First-principles data

Calculations on COOH* → CO* + OH* over the Si-terminated (011) facet of IrSi (b < a < c) with harmonic transition-state theory on optB88-vdW//rev-vdW-DF2 (remark: the same calculation in rev-vdW-DF2 missed its lab check on barriers; the saddle is mainly another motion than the bond's breaking) yield a log10 of the forward rate constant in s⁻¹ at 200 °C of 3.7, a log10 of the forward rate constant in s⁻¹ at 300 °C of 5.5, a log10 of the forward rate constant in s⁻¹ at 400 °C of 6.7 and a lg(k_rev/s⁻¹) at 300 °C, site-normalised, unit coverages of -3.9.
Calculations on the reaction CNH* → CN* + H* on Co/Si-terminated CoSi(100) with harmonic transition-state theory on optB88-vdW//rev-vdW-DF2 (remark: the same calculation in rev-vdW-DF2 missed its lab check on barriers) yield a log10 of the forward rate constant in s⁻¹ at 200 °C of 1.7, a log10 of the forward rate constant in s⁻¹ at 300 °C of 3.4, a log10 of the forward rate constant in s⁻¹ at 400 °C of 4.7 and a lg(k_rev/s⁻¹) at 300 °C, site-normalised, unit coverages of 7.7.
With harmonic transition-state theory on RPBE//rev-vdW-DF2, we obtain for SiH2CH3(a) → CH3(a) + SiH2(a) on the Si-terminated (111) surface of TiSi2 with the C54 structure a log10 of the forward rate constant in s⁻¹ at 200 °C of 3.9, a log10 of the forward rate constant in s⁻¹ at 300 °C of 5.5, a log10 of the forward rate constant in s⁻¹ at 400 °C of 6.6 and a lg(k_rev/s⁻¹) at 300 °C, site-normalised, unit coverages of 8.4.
With harmonic transition-state theory on optB88-vdW//rev-vdW-DF2, we obtain for the formation of MoO(NH)Cl2* and HCl* from MoO(HCl)(NH)Cl2* on the Mo/N-terminated (001) facet of β-phase Mo2N (remark: the same calculation in rev-vdW-DF2 missed its lab check on barriers; only an estimate, as no saddle converged) a log10 of the forward rate constant in s⁻¹ at 200 °C of 10.5, a log10 of the forward rate constant in s⁻¹ at 300 °C of 10.9 and a log10 of the forward rate constant in s⁻¹ at 400 °C of 11.2.
Calculations on Ti(CH3)(NH2)Cl3* dissociation into Ti(NH2)Cl3* and CH3* on the N/Ti-terminated TiN(100) surface with harmonic transition-state theory on rev-vdW-DF2 (remark: this method missed its lab check on barriers) yield a log10 of the forward rate constant in s⁻¹ at 200 °C of 1.0, a log10 of the forward rate constant in s⁻¹ at 300 °C of 2.9, a log10 of the forward rate constant in s⁻¹ at 400 °C of 4.2 and a lg(k_rev/s⁻¹) at 300 °C, site-normalised, unit coverages of -1.3.
With harmonic transition-state theory on r2SCAN+rVV10//rev-vdW-DF2, we obtain for the SiF2N(CH3)2* → SiFN(CH3)2* + F* step on the Ni-terminated δ-Ni2Si(100) slab (axes b < a < c) (remark: the same calculation in rev-vdW-DF2 missed its lab check on barriers) a log10 of the forward rate constant in s⁻¹ at 200 °C of 0.7, a log10 of the forward rate constant in s⁻¹ at 300 °C of 2.8, a log10 of the forward rate constant in s⁻¹ at 400 °C of 4.2 and a lg(k_rev/s⁻¹) at 300 °C, site-normalised, unit coverages of 8.6.
Calculations on the elementary step *RuCl4 + *SiCl3 → *RuCl3 + *SiCl4 on the Ru–Si-terminated RuSi(110) surface (CsCl structure) with harmonic transition-state theory on RPBE//rev-vdW-DF2 (remark: the barrier may be too low, as DFT didn't follow the whole path; only an estimate, as no saddle converged) yield a log10 of the forward rate constant in s⁻¹ at 200 °C, per site at unit coverages of -4.1, a log10 of the forward rate constant in s⁻¹ at 300 °C, per site at unit coverages of -1.1, a log10 of the forward rate constant in s⁻¹ at 400 °C, per site at unit coverages of 1.0 and a lg(k_rev/s⁻¹) at 300 °C, site-normalised, unit coverages of 1.1.
Calculations on Co(CO)2(NO)* dissociation into Co(CO)2* and NO* on the Co/Si-terminated CoSi2(110) surface with harmonic transition-state theory on RPBE//rev-vdW-DF2 yield a log10 of the forward rate constant in s⁻¹ at 200 °C of 8.4, a log10 of the forward rate constant in s⁻¹ at 300 °C of 9.2, a log10 of the forward rate constant in s⁻¹ at 400 °C of 9.8 and a lg(k_rev/s⁻¹) at 300 °C, site-normalised, unit coverages of 6.2.
With harmonic transition-state theory on rev-vdW-DF2, we obtain for the dissociation of adsorbed HCOOH into adsorbed COOH and H on F-precovered Mo(110) (10.7 F atoms per nm²) (1.12 nm² of surface per periodic cell) (remark: this method missed its lab check on clean surfaces' barriers; the layer rearranges into a higher form than its reference, and a lower one may exist; the layer has a lower arrangement that the search missed; the barrier may be too high, as the path starts above the reactants' lowest state) a log10 of the forward rate constant in s⁻¹ at 200 °C of 9.1, a log10 of the forward rate constant in s⁻¹ at 300 °C of 9.7, a log10 of the forward rate constant in s⁻¹ at 400 °C of 10.2 and a lg(k_rev/s⁻¹) at 300 °C, site-normalised, unit coverages of 3.5.
With harmonic transition-state theory on RPBE//rev-vdW-DF2, we obtain for the fragmentation of the cyclic adsorbate C(CH3)(SiCl2)CHCHCHCH into methyl-Cp and SiCl2 adspecies on the silicon-terminated (011) facet of PtSi in the b < a < c setting (remark: a much lower path may exist) a log10 of the forward rate constant in s⁻¹ at 200 °C of 0.7, a log10 of the forward rate constant in s⁻¹ at 300 °C of 3.1, a log10 of the forward rate constant in s⁻¹ at 400 °C of 4.8 and a lg(k_rev/s⁻¹) at 300 °C, site-normalised, unit coverages of 2.1.
Calculations on C2H5(a) → CH3(a) + CH2(a) on the cobalt (0001) surface with harmonic transition-state theory on RPBE//rev-vdW-DF2 yield a log10 of the forward rate constant in s⁻¹ at 200 °C of 2.3, a log10 of the forward rate constant in s⁻¹ at 300 °C of 4.3, a log10 of the forward rate constant in s⁻¹ at 400 °C of 5.7 and a lg(k_rev/s⁻¹) at 300 °C, site-normalised, unit coverages of 5.1.
Calculations on Al(CH3)Cl* dissociation into AlCl* and CH3* on the Al/Co-terminated CoAl(110) surface with harmonic transition-state theory on optB88-vdW//rev-vdW-DF2 (remark: the same calculation in rev-vdW-DF2 missed its lab check on barriers) yield a log10 of the forward rate constant in s⁻¹ at 200 °C of 7.7, a log10 of the forward rate constant in s⁻¹ at 300 °C of 8.4, a log10 of the forward rate constant in s⁻¹ at 400 °C of 8.8 and a lg(k_rev/s⁻¹) at 300 °C, site-normalised, unit coverages of 7.7.
Calculations on the reaction TaCl* → Ta* + Cl* on N-terminated ε-TaN(10-11) with harmonic transition-state theory on RPBE//rev-vdW-DF2 yield a log10 of the forward rate constant in s⁻¹ at 200 °C of 2.5, a log10 of the forward rate constant in s⁻¹ at 300 °C of 4.2, a log10 of the forward rate constant in s⁻¹ at 400 °C of 5.4 and a lg(k_rev/s⁻¹) at 300 °C, site-normalised, unit coverages of 11.3.
With harmonic transition-state theory on rev-vdW-DF2, we obtain for the reaction WH2Cp2* + H* → WHCp2* + H2* on W(110) (remark: this method missed its lab check on barriers; the barrier may be far too high, as the path may not begin at the reactant's lowest pose) a log10 of the forward rate constant in s⁻¹ at 200 °C, per site at unit coverages of -43.6, a log10 of the forward rate constant in s⁻¹ at 300 °C, per site at unit coverages of -33.3, a log10 of the forward rate constant in s⁻¹ at 400 °C, per site at unit coverages of -26.0 and a lg(k_rev/s⁻¹) at 300 °C, site-normalised, unit coverages of -27.0.
With harmonic transition-state theory on rev-vdW-DF2, we obtain for the surface reaction Al(C2H5)3I_ads + Cu_ads → Al(C2H5)2I_ads + Cu(C2H5)_ads on Al-terminated θ-CuAl2(001) (remark: this method missed its lab check on barriers; the surface itself rearranges; the saddle is only one stage's, and another may be higher; DFT didn't follow the whole path; further bonds break past the saddle) a log10 of the forward rate constant in s⁻¹ at 200 °C, per site at unit coverages of 4.7, a log10 of the forward rate constant in s⁻¹ at 300 °C, per site at unit coverages of 6.1 and a log10 of the forward rate constant in s⁻¹ at 400 °C, per site at unit coverages of 7.1.
Calculations on CH3N(CH2)CHC(CH2)O* dissociation to CH2N(CH2)CHC(CH2)O* + H* at the (111) surface of copper with harmonic transition-state theory on optB88-vdW//rev-vdW-DF2 (remark: the same calculation in rev-vdW-DF2 missed its lab check on barriers) yield a log10 of the forward rate constant in s⁻¹ at 200 °C of 2.4, a log10 of the forward rate constant in s⁻¹ at 300 °C of 4.1, a log10 of the forward rate constant in s⁻¹ at 400 °C of 5.4 and a lg(k_rev/s⁻¹) at 300 °C, site-normalised, unit coverages of 9.5.
Calculations on the reaction SiH2* → SiH* + H* on Si-terminated ZrSi2(021) (axes c < a < b) with harmonic transition-state theory on rev-vdW-DF2 (remark: this method missed its lab check on barriers) yield a log10 of the forward rate constant in s⁻¹ at 200 °C of 10.9, a log10 of the forward rate constant in s⁻¹ at 300 °C of 11.3, a log10 of the forward rate constant in s⁻¹ at 400 °C of 11.6 and a lg(k_rev/s⁻¹) at 300 °C, site-normalised, unit coverages of 6.7.
With harmonic transition-state theory on RPBE//rev-vdW-DF2, we obtain for *RhH(PF3)2 → *Rh(PF3)2 + *H on the Al/Rh-terminated RhAl(110) facet a log10 of the forward rate constant in s⁻¹ at 200 °C of 12.7, a log10 of the forward rate constant in s⁻¹ at 300 °C of 12.7, a log10 of the forward rate constant in s⁻¹ at 400 °C of 12.8 and a lg(k_rev/s⁻¹) at 300 °C, site-normalised, unit coverages of 10.6.
With harmonic transition-state theory on optB88-vdW//rev-vdW-DF2, we obtain for the reaction Ir(EtCp)(CO)2* → Ir(CO)2* + (EtCp)* on Ir(111) (remark: the same calculation in rev-vdW-DF2 missed its lab check on barriers) a log10 of the forward rate constant in s⁻¹ at 200 °C of 8.7, a log10 of the forward rate constant in s⁻¹ at 300 °C of 9.5, a log10 of the forward rate constant in s⁻¹ at 400 °C of 10.0, a lg(k_rev/s⁻¹) at 300 °C, site-normalised, unit coverages of 6.9 and a log₁₀ of the surface reaction probability per collision from the gas phase at 300 °C of 0.0.
With harmonic transition-state theory on rev-vdW-DF2, we obtain for dissociation of adsorbed MoH2 into MoH* and H* on Si-terminated Mo5Si3(110) (remark: this method missed its lab check on barriers) a log10 of the forward rate constant in s⁻¹ at 200 °C of 12.9, a log10 of the forward rate constant in s⁻¹ at 300 °C of 12.9, a log10 of the forward rate constant in s⁻¹ at 400 °C of 13.0 and a lg(k_rev/s⁻¹) at 300 °C, site-normalised, unit coverages of 12.7.
Calculations on the reaction Al(CH3CH(CH2)CH3)(acac)* → Al(acac)* + CH3CH(CH2)CH3* on Al/Ni-terminated NiAl(110) (acac: acetylacetonate) with harmonic transition-state theory on rev-vdW-DF2 (remark: this method missed its lab check on barriers) yield a log10 of the forward rate constant in s⁻¹ at 200 °C of 2.7, a log10 of the forward rate constant in s⁻¹ at 300 °C of 4.5, a log10 of the forward rate constant in s⁻¹ at 400 °C of 5.7 and a lg(k_rev/s⁻¹) at 300 °C, site-normalised, unit coverages of 10.2.
With harmonic transition-state theory on RPBE//rev-vdW-DF2, we obtain for Al(C2H5)3F* dissociation into Al(C2H5)2F* and C2H5* on the Al/Ir-terminated IrAl(110) surface (remark: a bond is so stretched that an adsorbate may be little more than its pieces) a log10 of the forward rate constant in s⁻¹ at 200 °C of 13.0, a log10 of the forward rate constant in s⁻¹ at 300 °C of 13.1 and a log10 of the forward rate constant in s⁻¹ at 400 °C of 13.1.
With harmonic transition-state theory on RPBE//rev-vdW-DF2, we obtain for BH2F* dissociation to BHF* + H* at the (111) surface of rhodium (remark: the path may rise further; only an estimate, as no saddle converged; further bonds break past the saddle) a log10 of the forward rate constant in s⁻¹ at 200 °C of 12.3, a log10 of the forward rate constant in s⁻¹ at 300 °C of 12.3, a log10 of the forward rate constant in s⁻¹ at 400 °C of 12.2, a lg(k_rev/s⁻¹) at 300 °C, site-normalised, unit coverages of 6.8 and a log₁₀ of the surface reaction probability per collision from the gas phase at 300 °C of -1.7.
Calculations on PF* + * → F* + P* on Si-terminated tetragonal MoSi2(112), with * a surface site with harmonic transition-state theory on r2SCAN+rVV10//rev-vdW-DF2 (remark: the same calculation in rev-vdW-DF2 missed its lab check on barriers) yield a log10 of the forward rate constant in s⁻¹ at 200 °C of 7.8, a log10 of the forward rate constant in s⁻¹ at 300 °C of 8.6 and a log10 of the forward rate constant in s⁻¹ at 400 °C of 9.3.